[WC] WRu2Zn [P4/mmm]: elastic constant C13 = 199.4 GPa, elastic constant C33 = 342.1 GPa, elastic constant C44 = 121.2 GPa, Poisson's ratio (Hill average) = 0.338, longitudinal speed of sound in a polycrystal = 5.354 km/s, transverse speed of sound in a polycrystal = 2.648 km/s
[r²SCAN] CrV2MoN4 [P-3m1], P-3m1 order with 18% unlike pairs: density = 7.225 g/cm³, mean distance to the nearest neighbour = 2.062 Å